First-principles data

| Formula | Symmetry | Method | G-modulus [GPa] | Young's modulus (Y) [GPa] |
|---|---|---|---|---|
| trigonal TlAs₂O₆ | P3̄1m | r²SCAN+rVV10 | 53 | 139 |
| rhombohedral CaYPS | R3m | r²SCAN+rVV10 | 52 | 125 |
| cubic La₃Ga₃Cr₂O₁₂ | Ia3̄d | r2SCAN | 77 | 200 |
| trigonal InBi₃ | P3̄m1 | r²SCAN+rVV10 | 4 | 12 |
| trigonal ScHf₃Be₄Ge₄ | P3̄m1 | PBEsol | 106 | 251 |
| rhombohedral Si₂S₃ | R3̄ | r²SCAN+rVV10 | 15 | 38 |
| Ti6Be2BC6 | R-3m | PBEsol | 180 | 434 |
| SnSO4 | Pnma | r2SCAN | 8 | 20 |
| NaMg7V2O9F | P4/mmm | r2SCAN | 112 | 269 |
| Ru2VSi | P4/mmm | r2SCAN | 138 | 355 |
| trigonal Y₃N₂S | P3̄m1 | r2SCAN | 96 | 234 |
| trigonal Ta₂Nb₂V₇Ge | P3̄m1 | r2SCAN | 66 | 179 |
| hexagonal Hf₂V₃Si | P6₃/mmc | r2SCAN | 72 | 181 |
| Hg2GaTe3I | Cm | r²SCAN+rVV10 | 10 | 25 |
| triclinic (NO₂)W₂F₁₃ | P1̄ | r²SCAN+rVV10 | 10 | 25 |
| triclinic SrLaGd₂Cu₂TaO₁₀ | P1̄ | r²SCAN+U | 64 | 167 |